Calculated properties

When the (001) surface of cadmium metagermanate (CdGeO₃) (C2/c) (7.9 Å film) is calculated with N12-SX (remark: doubtful: it includes the strain energy of another functional's geometry), the E_surf is 1.07 J/m^2.
When the Sb_Ge defect (4-fold site) in Ir₄ScSr₂Ge₃ (P4̄m2) (1 in 12) is calculated with SOGGA, the density of states N(E) averaged over approximately EF ± 0.4 eV is 0.370 states/eV per atom.
When VCa₆O₈ (I4/mmm) is calculated with optB88-vdW+SOC, the maximum local spin moment is 0.932 Bohr magnetons and the magnitude of the largest atomic orbital magnetic moment is 0.084 Bohr magnetons.
When ordered PtSe₁.₈Te₀.₂ (Cm) is calculated with rVV10, the density of states N(E) averaged over approximately EF ± 0.4 eV is 0.328 states/eV per atom.
When the (010) surface of WTaN₂ (Cmc2₁) (8.7 Å film) is calculated with PET-MAD-S 1.6 (machine-learned potential), the E_surf is 2.37 J/m^2.
We ran r²SCAN+SOC on P substituting for N (site 3 of 5) in InGa5N5Sb (P3m1) (1 in 15) and found that its substitution energy E_sub is 1.17 eV.
When the (010) surface of GaZn₃Cu (Cmcm) (17.2 Å film) is calculated with HISS, the density of states N(E) averaged over approximately EF ± 0.2 eV is 0.208 states/eV per atom.
We ran HSE12 on the (112̄0) surface of AlCaSiH (P3m1) (4.1 Å film) and found that its ionization energy is 4.24 eV.